Computed values

Formula, Space group, Theory, Average Na-site bond length (2 nearest neighbors) [Å]
monoclinic NaCu₇O₄, P2/m, PBEsol, 2.184